[PET-OMAD-S (machine-learned potential)] In2AsSb [P-4m2]: enthalpy of formation = 0.0 eV/atom
[GGA-PBE] W4VN5 [P-6m2], biaxial ε∥ = -2.25%, (0001) plane: lattice constant a = 2.792 angstrom, lattice constant c = 14.45 angstrom, mass density = 14.58 g cm⁻³, mean nearest-neighbor separation = 2.148 angstrom, min. N–1NN distance = 2.092 angstrom, largest N–ligand distance in the first coordination shell = 2.225 angstrom